Calculated properties

When SrBi2O6 (strontium bismuth oxide) (P-31m) ([11-20] axis strained by +3%, remaining dimensions unchanged) is calculated with GW (G0W0 from r²SCAN), the computed band gap is 2.61 eV. Measurements on unstrained SrBi2O6 (P-31m) find an optical gap of 2.0 eV (diffuse reflectance).